First-principles data

- HfTiGe2O8 (P-1): r²SCAN0 (remark: doubtful: it includes the strain energy of another functional's geometry) formation energy referenced to the P21/c phases of TiGeO4 and HfGeO4 7.192 meV/atom